Calculated properties

AgLiO6Ta2 (R3), -1.5% biaxial strain in the (0001) plane by PBEsol => cell length a 5.264 angstrom, c 14.03 angstrom, volumetric mass density 8.476 g cm⁻³, mean nearest-neighbor separation 1.986 angstrom, distance from tantalum to the closest atom in its first coordination shell 1.937 angstrom, maximum first-shell bond length around tantalum 2.044 angstrom
PtNiGe2 (Pmn21) by PBE => cell length a 3.650 angstrom, lattice parameter b 5.578 angstrom, c 6.064 angstrom, volumetric mass density 10.73 g cm⁻³, mean nearest-neighbor separation 2.450 angstrom, distance from germanium to the closest atom in its first coordination shell 2.438 angstrom
MgSn2O4 (Imma) by LDA => cell length a 6.212 angstrom, lattice parameter b 6.928 angstrom, c 8.724 angstrom, volumetric mass density 5.763 g cm⁻³, mean nearest-neighbor separation 2.084 angstrom
SrZrCo4Ge4 (C2/m), +1.5% biaxial strain in the (010) plane by PBEsol => cell length a 10.98 angstrom, lattice parameter b 3.848 angstrom, c 7.907 angstrom, volumetric mass density 7.501 g cm⁻³, mean nearest-neighbor separation 2.436 angstrom, distance from germanium to the closest atom in its first coordination shell 2.277 angstrom
Ir3ReRu4 (P3m1), -1% biaxial strain in the (11-20) plane by PBEsol => cell length a 2.697 angstrom, c 17.11 angstrom, volumetric mass density 17.84 g cm⁻³, mean nearest-neighbor separation 2.621 angstrom, distance from ruthenium to the closest atom in its first coordination shell 2.572 angstrom, maximum first-shell bond length around ruthenium 2.731 angstrom
Ca2O6TiV (P4/mmm) by PBEsol => cell length a 3.796 angstrom, c 7.614 angstrom, volumetric mass density 4.161 g cm⁻³, mean nearest-neighbor separation 2.048 angstrom
CaCr2O8Si2 (P-3c1) by PBE+U => cell length a 5.172 angstrom, c 15.83 angstrom
Al5Ti3 (Pmmm), +3% biaxial strain in the (001) plane by r²SCAN => cell length a 4.018 angstrom, lattice parameter b 4.141 angstrom, c 7.899 angstrom, volumetric mass density 3.519 g cm⁻³, mean nearest-neighbor separation 2.769 angstrom, distance from titanium to the closest atom in its first coordination shell 2.741 angstrom
HfMo2N4W (P2/m), at 4 GPa by PBE => cell length a 4.974 angstrom, lattice parameter b 2.909 angstrom, c 5.762 angstrom, volumetric mass density 12.16 g cm⁻³, mean nearest-neighbor separation 2.189 angstrom, distance from nitrogen to the closest atom in its first coordination shell 2.173 angstrom
niobium phosphide (NbP) (I41md) by PBEsol => cell length a 3.319 angstrom, c 11.28 angstrom, volumetric mass density 6.620 g cm⁻³, mean nearest-neighbor separation 2.518 angstrom, distance from phosphorus to the closest atom in its first coordination shell 2.518 angstrom, maximum first-shell bond length around phosphorus 2.523 angstrom [observed: a = 3.325, c = 11.38 Å (NbP type, room-temperature phase), density 6.5 g/cm³ (tetragonal, 298 K)]
NbO8TaY2 (C2), +2.4% uniaxial strain along [100] by PBEsol => cell length a 7.126 angstrom, lattice parameter b 10.86 angstrom, c 5.084 angstrom, volumetric mass density 6.593 g cm⁻³, mean nearest-neighbor separation 1.959 angstrom, distance from niobium to the closest atom in its first coordination shell 1.855 angstrom
As2LaPd2 (I4/mmm), +1.5% biaxial strain in the (001) plane by r²SCAN => cell length a 4.394 angstrom, c 10.27 angstrom, volumetric mass density 8.404 g cm⁻³, mean nearest-neighbor separation 2.697 angstrom, distance from arsenic to the closest atom in its first coordination shell 2.509 angstrom, maximum first-shell bond length around arsenic 2.559 angstrom
Ba3O9Ti2Zr (Pmm2), at 6 GPa by r²SCAN => cell length a 4.036 angstrom, lattice parameter b 11.99 angstrom, c 4.081 angstrom, volumetric mass density 6.245 g cm⁻³, mean nearest-neighbor separation 2.114 angstrom, distance from barium to the closest atom in its first coordination shell 2.780 angstrom
GeO4Sn (Cmmm), +1.6% uniaxial strain along [100] by PBE => cell length a 6.631 angstrom, lattice parameter b 6.660 angstrom, c 3.065 angstrom, volumetric mass density 6.265 g cm⁻³, mean nearest-neighbor separation 1.966 angstrom, distance from tin to the closest atom in its first coordination shell 2.058 angstrom
CsLuO6Sn2 (Amm2), at 1.5 GPa by r²SCAN => cell length a 8.107 angstrom, lattice parameter b 5.752 angstrom, c 5.868 angstrom, volumetric mass density 7.784 g cm⁻³, mean nearest-neighbor separation 2.143 angstrom, mean distance between the tin site and the 4 closest atoms 2.041 angstrom
rock-salt InN (Fm-3m), at 6 GPa by PBEsol => cell length a 4.593 angstrom, volumetric mass density 8.829 g cm⁻³, mean nearest-neighbor separation 2.297 angstrom, distance from nitrogen to the closest atom in its first coordination shell 2.297 angstrom, maximum first-shell bond length around nitrogen 2.297 angstrom, relative change in volume ΔV/V0 -3.034 % [observed: InN (wurtzite, P63mc) at ambient pressure: density 6.81 g/cm³ (300 K)]
Sn2Ge2SeTe3 (Cm) by PBE => cell length a 14.45 angstrom, lattice parameter b 4.309 angstrom, c 7.758 angstrom, volumetric mass density 5.932 g cm⁻³, mean nearest-neighbor separation 2.872 angstrom, conventional-cell β 101.8 degrees
Ge2NbSi2Ti (C2), -1% uniaxial strain along [100] by PBEsol => cell length a 4.830 angstrom, lattice parameter b 8.420 angstrom, c 4.974 angstrom, volumetric mass density 6.415 g cm⁻³, mean nearest-neighbor separation 2.574 angstrom, distance from germanium to the closest atom in its first coordination shell 2.558 angstrom
GeSi6Sn (R3m), +3.6% biaxial strain in the (0001) plane by PBE => cell length a 8.275 angstrom, c 9.616 angstrom, volumetric mass density 3.143 g cm⁻³, mean nearest-neighbor separation 2.438 angstrom, distance from germanium to the closest atom in its first coordination shell 2.506 angstrom, maximum first-shell bond length around germanium 2.599 angstrom
xenotime-type lanthanum orthophosphate by PBE => cell length a 7.305 angstrom, c 6.339 angstrom, volumetric mass density 4.593 g cm⁻³, mean nearest-neighbor separation 1.717 angstrom [observed: LaPO4 (monazite, P21/c): density 5.08 g/cm³ (calculated from cell)]
NbO8Ti3 (C2/m), +2.4% biaxial strain in the (001) plane by PBE => cell length a 9.638 angstrom, lattice parameter b 6.128 angstrom, c 4.571 angstrom, volumetric mass density 4.483 g cm⁻³, mean nearest-neighbor separation 2.004 angstrom, distance from niobium to the closest atom in its first coordination shell 2.011 angstrom
Ca3F8Mg (Cmmm), -2% biaxial strain in the (010) plane by PBE => cell length a 7.407 angstrom, lattice parameter b 10.90 angstrom, c 3.766 angstrom, volumetric mass density 3.238 g cm⁻³, mean nearest-neighbor separation 2.247 angstrom, distance from magnesium to the closest atom in its first coordination shell 2.185 angstrom
C5Ti8 (R-3m), +1% biaxial strain in the (11-20) plane by PBEsol => cell length a 6.113 angstrom, c 14.88 angstrom, volumetric mass density 4.618 g cm⁻³, mean nearest-neighbor separation 2.100 angstrom, distance from carbon to the closest atom in its first coordination shell 2.088 angstrom, maximum first-shell bond length around carbon 2.170 angstrom [observed: unstrained C5Ti8 (trigonal ordered, R-3m): a = 6.115, c = 14.9 Å]
TaNbC2 (P-6), +2.4% biaxial strain in the (0001) plane by r²SCAN => cell length a 5.433 angstrom, c 5.891 angstrom, volumetric mass density 9.854 g cm⁻³, mean nearest-neighbor separation 2.184 angstrom, distance from tantalum to the closest atom in its first coordination shell 2.206 angstrom, maximum first-shell bond length around tantalum 2.235 angstrom